DFT-LDA run on Al2Mo3O12 (P21/c) finished: unit-cell edge length a = 15.267 angstrom, unit-cell edge length b = 8.970 angstrom, lattice constant c = 15.216 angstrom, angle β between lattice vectors a and c = 109.12 degrees
r2SCAN0 run on ZnLa2BaO5 (I4/mcm) finished: ε_inf = 3.98